When a cubic-derived (Fm-3m) ZrO2 (111) film with 5 layers of metal ions and vacuum on both sides (2 O removed per 45 Å² of each surface, with 2 F added in place of each) is calculated with r2SCAN+rVV10 (remark: not checked against measurements; the film left that phase as it relaxed, and what it became depends on the search), the average bond length of surface F bonded to 1 cation is 1.89 Å, the ⟨q_Bader⟩ for surface F coordinated by 1 cation is -0.66 e, the average bond length d_avg of surface F coordinated to 3 metal atoms is 2.32 Å, the avg. Bader charge of surface F (CN = 3) is -0.78 e, the average bond length d_avg of surface O coordinated to 3 metal atoms is 2.12 Å and the avg. Bader charge of surface O (CN = 3) is -1.31 e.
When Zr-O bond breaking by F⁻(aq) in ZrO2 modeled as a Zr(OH)3-OZr(OH)3 cluster (4 additional explicit water molecules, 1 M etchant, pathway in which the metal first binds the incoming group) is calculated with ωB97M-V/SMD//B3LYP-D4 (remark: this method missed its lab check; includes the metal's uptake of water; the metal may hold too few waters; forms with a further bridge, which can be much lower, were left out), the G_rel of the reactant complex (RC) at 25 °C, with the infinitely separated reactants set to zero is -77.6 kJ mol⁻¹, the G(TS1) − G(separated reactants) for Zr–F formation at 25 °C is -51.5 kJ mol⁻¹, the Gibbs free energy change from the separated reactants to the bond-intact intermediate bearing a new non-water ligand on the metal center at 25 °C is -119.7 kJ mol⁻¹, the ΔG of TS2 vs. separated reactants (Zr–O cleavage, 25 °C) is -67.6 kJ mol⁻¹ and the Gibbs free energy of the product complex relative to the separated reactants at 25 °C is -95.2 kJ mol⁻¹.
We ran r2SCAN on HSE06 geometries on the Ta_Hf–V_O pair in HZO (space group Pc, monoclinic) (polar orthorhombic phase, Hf and Zr in alternate (001) planes, charge -2, spin 1/2, on the O site with 1 Hf and 2 Zr at a mean 2.11 Å, about C1 symmetry, nucleus: O with 1 Hf at 2.05 Å, 1 Ta at 2.12 Å and 1 Zr at 2.15 Å, 2.12 Å from the atom with the most spin) (remark: the sign means little, as η is near 1) and found that its ¹⁷O NQCC is -1.94 MHz.
When a Ga atom (bonded to 4 O; 3.06 Å from the defect) at interstitial H (charge -1; as a hydroxyl; nearest metals Zn at 2.2 Å, Zn at 2.5 Å, Ga at 2.5 Å, Ga at 2.7 Å and Ga at 2.7 Å) in Ga-Zn-O in the amorphous phase (Ga:Zn at. ratio 2:1) is calculated with HSE06 on r2SCAN geometries (remark: such values missed their lab check; a learned potential made the glass; the structure isn't a minimum in HSE06; metals trap two of the electrons; includes a lasting rearrangement of the glass), the ⁷¹Ga quadrupolar coupling constant C_Q is 16.3 MHz.